First-principles data

PBEsol predicts that the band of the O-H stretch of hydrogen-bonded OH bonded to Si (one mode per cell) at the reacting site after the step O-H* + HfCl4 → O-HfCl3* + HCl on α-cristobalite SiO2(101) with 4.9 single silanols per nm² (1.6 nm² cell) (remark: not checked against measurements; the product may have lower forms) has an infrared intensity (per cell, field normal to the surface) of 130 km/mol.